First-principles data

Crystal  Space group  Case  Theory  Remark  Result
beta-trisilicon tetranitride  P63/m, #176  phosphorus substituting for nitrogen, 3-fold Si-coordinated N site, mean distance 1.74 Å, total magnetic moment 1 μB for q = -1 and 0 μB for q = -2, metastable configuration for q = -2  DFT (r2SCAN)  one charge is never the lowest (negative U); such barriers missed their lab check, and real ones can be far lower  classical electron capture barrier at charge -1 from the configuration coordinate diagram 0.24 eV; Marcus barrier for electron capture in charge state -1 0.21 eV; nonradiative hole capture barrier in the Marcus approximation, charge state -2 before capture 1.34 eV
the reaction N2* → 2 N* on Rh(111) precovered with 11.9 F per nm²  -  1.01 nm² cell  harmonic transition-state theory on rev-vdW-DF2  this method missed its lab check on clean surfaces' barriers; the layer rearranges into a higher form than its reference, and a lower one may exist  log10 of the forward rate constant in s⁻¹ at 200 °C -36.3; log10 of the forward rate constant in s⁻¹ at 300 °C -27.9; log10 of the forward rate constant in s⁻¹ at 400 °C -22.0; common logarithm of the rate constant of the back reaction in s⁻¹ per site, at 300 °C and unit coverages -16.0; log10 of the reactive uptake coefficient at 300 °C, excluding site blocking by the layer -39.5
short-circuited CoSi2(001)/ZrO2(001)/CoSi2(001) capacitor with a ferroelectric Pca2_1 film and Si-terminated electrodes  -  8 cation planes thick, fluorite-type CoSi2 strained to fit the film, abrupt single-domain model, polarization counted from cubic fluorite, planes counted from the interface that the polarization points away from  r²SCAN+rVV10  not checked against measurements  mean net Bader charge on the cations of cation layer 1 2.60 e; mean net Bader charge on the cations of cation layer 2 2.68 e; mean net Bader charge on the cations of cation layer 3 2.68 e; mean net Bader charge on the cations of cation layer 4 2.68 e; mean net Bader charge on the cations of cation layer 5 2.68 e; mean net Bader charge on the cations of cation layer 6 2.68 e
gaseous FeO(OH)  -  name: hydroxooxoiron  CCSD(T)//ωB97X-D3(BJ)  not checked against measurements; a ground state's spin is unsure; spin-contaminated  adiabatic ionisation energy 9.68 eV
rock salt GaN with Ca on 16.7% of the cation sites and Zr on 16.7% of the cation sites  -  stress-free, one quasi-random Ga32Ca8Zr8N48 cell  DFT-LDA  the same calculation in HSE06 missed its lab check  calculated bandgap energy (counting any defect levels) 1.7 eV
isolated system of one neutral carbon atom and one neutral silver atom  -  lowest-energy state found, with respect to the isolated atoms  scalar-relativistic MP2  not checked against measurements  interaction potential at an internuclear distance of 0.45 Å 794.9 eV; interaction potential at an internuclear distance of 0.5 Å 595.3 eV; interaction potential at an internuclear distance of 0.6 Å 335.8 eV; interaction potential at an internuclear distance of 0.7 Å 187.5 eV; interaction potential at an internuclear distance of 0.8 Å 106.7 eV; interaction potential at an internuclear distance of 0.9 Å 62.27 eV
am-InGaZnO4  -  O atom (bonded to 2 In and 1 Zn; to 3 In and 1 Zn without the defect; 3.54 Å from the defect) at interstitial H (charge +1; as a hydroxyl; nearest metals Zn at 2.4 Å, Ga at 2.5 Å, In at 2.8 Å, In at 2.9 Å and Zn at 2.9 Å)  LAK on r²SCAN geometries  such values missed their lab check; a learned potential made the glass; includes a lasting rearrangement of the glass  NQCC C_Q for ¹⁷O 1.79 MHz
polar Pca2_1 Hf0.5Zr0.5O2(001) slab between the N faces of two VN(111) electrodes shorted together  -  8 cation planes thick, ordered alloy, rock-salt VN strained to fit the film, abrupt single-domain model, polarization counted from cubic fluorite, planes counted from the interface that the polarization points away from  r²SCAN+rVV10  not checked against measurements; an electrode reconstructed  out-of-plane polar displacement of cations relative to anions in cation layer 2 0.36 Å; out-of-plane polar displacement of cations relative to anions in cation layer 3 0.37 Å; out-of-plane polar displacement of cations relative to anions in cation layer 4 0.37 Å; out-of-plane polar displacement of cations relative to anions in cation layer 5 0.37 Å; out-of-plane polar displacement of cations relative to anions in cation layer 6 0.38 Å; out-of-plane polar displacement of cations relative to anions in cation layer 7 0.39 Å
gas-phase reaction between MoO2F2 and CH3 yielding MoO2F and CH3F by abstraction  -  -  CCSD(T)//ωB97X-D3(BJ)  the same calculation in ωB97M-V missed its lab check on activation energies; a large T1 diagnostic; its basis overbinds saddles with such heavy atoms, so the barrier is probably too low  enthalpic barrier at 298 K from infinitely separated reactants along the doublet reaction path 120.4 kJ/mol
fourth transition state in the aqueous oxidation of the Si-Si bond of SiH(SiH3)F-SiH3 (a cluster model of silicon) by HO2⁻  -  3 further explicit waters, etchant at 1 mol/L, multistep oxidation; at this point: Si-O forms, Si-Si breaks, O-O breaks and H transfer  ωB97M-V/SMD//B3LYP-D4  -  Si-Si WBO (bond to leaving group) 0.69; q_IAO(central Si) 0.93 e; q_IAO(leaving Si) 0.28 e
amorphous multicomponent oxide with In, Ga and Zn cations in a mole ratio of 3:1:2  -  Zn atom (bonded to 4 O and 1 H; to 5 O without the defect; 1.95 Å from the defect) at an O vacancy holding one H (charge +1; as H on metal; the missing O was bonded to 1 In and 3 Zn; nearest metals Zn at 2.0 Å, In at 2.1 Å, Zn at 2.4 Å, Zn at 2.5 Å and Zn at 3.4 Å)  HSE06 on r²SCAN geometries  such values missed their lab check; a learned potential made the glass; the sign means little, as η is near 1  C_Q (e²qQ/h) of ⁶⁷Zn -10.8 MHz
MgO (magnesia)  -  copper substituting for magnesium, charge state -1, free-carrier scattering neglected  HSE06 (partly with r²SCAN force constants) + T-matrix and Boltzmann transport  the same calculation in r2SCAN missed its lab check on dopants that give free carriers; the defect's scattering is probably a little low  defect density threshold for 10% suppression of κ_ph at T = 300 K 4.1e+19 cm^-3; defect density threshold for 50% suppression of κ_ph at T = 300 K 6.4e+20 cm^-3
O interstitial in amorphous In-Ga-Zn-O (In:Ga:Zn = 1:1:2)  -  where, in charge state 0, a peroxide bond joins an O lying 1.96 Å from Zn and 2.16 Å from In to an O lying 2.00 and 2.25 Å from two Zn atoms  hybrid DFT (HSE06)  a learned potential made the glass; not checked against measurements, and a related check on crystals missed; a single hole may be bound too weakly; one site in one model  (0/-1) charge transition level below the CBM 0.35 eV; (-1/-2) charge transition level below the CBM 1.32 eV; (0/-1) charge transition level above the VBM 2.21 eV; (-1/-2) charge transition level above the VBM 1.25 eV
a shorted capacitor of wurtzite AlN (0001) between Ti-ended TiN(111) electrodes  -  16 cation planes thick, rock-salt TiN strained to fit the film, abrupt single-domain model  PBEsol on r²SCAN+rVV10 geometries  the same calculation in HSE06 missed its lab check; sensitive to spin  n-type Schottky barrier with polarisation pointing away from the interface 1.82 eV; Φ_n (P pointing toward the interface) 2.09 eV; hole injection barrier at the electrode from which the polarization points away 2.41 eV; p-type Schottky barrier with polarisation pointing towards the interface 2.13 eV
the gas-phase dissociative electron attachment e⁻ + Fe(C6H6) → Fe⁻ + C6H6  -  -  r²SCAN-D4//ωB97X-D3(BJ)  not checked against measurements  thermodynamic energy threshold E_thr at 0 K 0.75 eV
4H-carborundum  -  vacancy on the carbon sublattice neighboring titanium substituting for silicon, 4H polytype, charge -1, spin 1/2, on the hexagonal site of C and the quasi-cubic site of Si, about Cs symmetry, nucleus: Si with 4 C at 1.85 to 1.89 Å, 3.12 Å from the atom with the most spin, mean of 2 alike  DD-PBE0 on HSE06 geometries  the isotropic part lacks core polarization  isotropic ²⁹Si hyperfine parameter A_iso -10.8 MHz; anisotropic part b of the silicon-29 hyperfine interaction (where A∥ = a + 2b) 0.36 MHz
gaseous Sn(OH)(OiPr)  -  name: hydroxo(isopropoxo)tin  ωB97X-D3(BJ)  -  Sn partial atomic charge (Hirshfeld) 0.50 e; Hirshfeld charge on the OH ligand -0.25 e; q_Hirshfeld(OiPr) -0.25 e
an isolated pair of neutral Al and Cd atoms  -  lowest electronic state found, the interaction energy over the bare nuclei's repulsion  scalar-relativistic r²SCAN  not checked against measurements  screening function at an interatomic distance of 1.1 Å 0.00816; screening function at an interatomic distance of 1.2 Å 0.00579; screening function at an interatomic distance of 1.3 Å 0.00418; screening function at an interatomic distance of 1.4 Å 0.00306; screening function at an interatomic distance of 1.5 Å 0.00226; screening function at an interatomic distance of 1.6 Å 0.00166
non-crystalline In-Zn oxide of metal composition In:Zn = 1:5  -  O atom (bonded to 1 In and 3 Zn at 1.94 to 2.13 Å), pristine, quenched model 2  r²SCAN with semicore states  such values missed their lab check; a learned potential made the glass  NQCC C_Q for ¹⁷O -1.23 MHz
a-Al2O3 slab with 7.2 surface OH per nm²  -  Mo(CO)6 adsorbed on a full inhibitor layer of pivalic acid (bound by tBuCOOH + OH* → C5H9O2* + H2O; 3.6 per nm²), less one molecule per cell,, surface cell area 1.11 nm²  r²SCAN+rVV10  not checked against measurements; one patch of a glass that a learned potential made; the slab has a lower form  molecular E_ads, negative for exothermic adsorption -0.52 eV
N2 on Si(111) terminated by one H atom per surface Si atom  -  adsorbed as the whole molecule, 0.87 per square nanometre  r²SCAN+rVV10  -  adsorbate net charge from Bader analysis -0.01 e; ΔE_vac on adsorption -0.01 eV
bixbyite yttrium(III) oxide  -  antimony substituting for yttrium, charge -2, on the Y site with 6 O at 2.25 to 2.33 Å, atom: Sb with 3 O at 2.11 to 2.54 Å, part of the defect  HSE06 ΔSCF on r²SCAN geometries  such values missed their lab check, which had only other elements  Sb 3d core-level binding energy shift relative to substitutional Sb on the Y site in charge state +2 -3.53 eV
gaseous Al(NH2)  -  name: amidoaluminium  r²SCAN-D4//ωB97X-D3(BJ)  not checked against measurements  adiabatic ionisation energy 8.20 eV
Si0.5Ge0.5(100)-(2×1) with one H per dimer atom  -  etch step (*Ge)2(*SiH)GeH + H2O(g) → (*Ge)2GeH(OH) + *SiH2 (H2O breaking the Ge-Si dimer bond), 1.22 nm² supercell  r²SCAN+rVV10  one random arrangement of the alloy  change in zero-point energy from the adsorbed state to the transition state -0.01 eV; ZPE correction to E_TS (referenced to separated reactants) 0.04 eV; zero-point energy correction to the pre-reaction adsorption energy 0.05 eV; zero-point contribution to the reaction energy, referenced to the separated reactants and taken to the product -0.01 eV
amorphous multicomponent oxide with In, Ga and Zn cations in a mole ratio of 1:1:4  -  Zn atom (bonded to 4 O; 3.14 Å from the defect) at interstitial H (charge +1; as a hydroxyl; nearest metals Zn at 2.3 Å, Ga at 2.5 Å, Zn at 2.5 Å, In at 2.6 Å and Zn at 2.9 Å)  HSE06 on r²SCAN geometries  such values missed their lab check; a learned potential made the glass; includes a lasting rearrangement of the glass  C_Q (e²qQ/h) of ⁶⁷Zn 13.2 MHz
the reaction NH* + O* → OH* + N* on Al-terminated Al3Ti(110)  -  -  optB88-vdW//rev-vdW-DF2  not checked against measurements  ΔE_rxn (species adsorbed separately) 1.18 eV
gaseous GaMe2(OMe)  -  name: methoxodimethylgallium  ωB97M-V//ωB97X-D3(BJ)  the ion is at best metastable  proportion of Ga 4p character in the extra electron's orbital in the optimised anion structure 45 %; proportion of Ga 4s character in the extra electron's orbital in the optimised anion structure 18 %; proportion of C 2p character in the extra electron's orbital in the optimised anion structure 9 %; proportion of H 1s character in the extra electron's orbital in the optimised anion structure 7 %; proportion of O 2p character in the extra electron's orbital in the optimised anion structure 5 %; proportion of C 2s character in the extra electron's orbital in the optimised anion structure 4 %
gaseous Ti(CH3)I3  -  -  ωB97X-D3(BJ)  -  μ 1.44 D
Nb at the coincidence interface of Cu(111) with β-Si3N4(0001)  -  one solute atom per 0.50 nm², matched at 9:1 surface cells, rotated by 0°, Si3N4 strained by -0.3% and -0.3%  DFT (PBEsol)  the same calculation in r2SCAN missed its lab check; an idealized interface, with no sites tried inside the Si3N4; the conductor would break within itself first; the fracture surfaces are metastable; includes a transfer of charge that parted faces wouldn't have  change in ideal work of separation per segregant atom, Rice-Wang thermodynamic model, segregant on the Si3N4 fracture surface (negative if embrittling) -0.80 eV
gaseous VBr4  -  name: vanadium tetrabromide  ωB97M-V//ωB97X-D3(BJ)  -  ΔE_relax (cation, neutral geometry → cation geometry) -0.19 eV; anion relaxation energy (E_relaxed − E_neutral geometry) -0.44 eV
methylated amorphous SiO2 (a model of SiOCH), with 2.8 Si-CH3 and 1.4 OH per nm²  -  reaction C4H10O3P* + H2 → BuPO3H2 + H* at a full inhibitor layer of butylphosphonic acid (bound by BuPO3H2 + OH* → PC4H10O3* + H2O; 0.7 per nm²), 1.45 nm² cell, gas at 10 Pa  transition-state theory on ωB97M-V//r²SCAN+rVV10  r2SCAN+rVV10 missed its lab check on layers' densities and losses; one patch of a glass that a learned potential made; the slab may have a lower form  common logarithm of the net per-site reaction rate in s⁻¹ at 150 °C, competition from other reactions ignored -19.9; common logarithm of the net per-site reaction rate in s⁻¹ at 250 °C, competition from other reactions ignored -15.7; common logarithm of the net per-site reaction rate in s⁻¹ at 350 °C, competition from other reactions ignored -12.9; common logarithm of the net per-site reaction rate in s⁻¹ at 450 °C, competition from other reactions ignored -10.8
R3m InGaZnO4 with 25% of the Zn atoms replaced by Ge (3.1×10²¹ cm⁻³)  -  crystal with separate Ga and Zn layers, neutral dopants in a periodic supercell, undoped r2SCAN lattice parameters, without SOC  TASK on r²SCAN geometries  not checked against measurements  free-electron count per dopant 2